Formula & Symmetry & Case & Method & Result \\
\hline
Rb2MgCdF6 & P4/mmm, no. 123 & point defect Cl(F) (next to 2 Cd), 1 of 18 replaced & r2SCAN+D3(BJ)-ATM & calculated widest band gap in the vicinity of the Fermi level 5.197 eV; calculated highest occupied to lowest unoccupied eigenvalue gap 5.197 eV \\
HfW2MoSi7As & Amm2 & close pair & HSE06 hybrid DFT & DOS within ~0.4 eV of E_F 0.216 states/eV per atom \\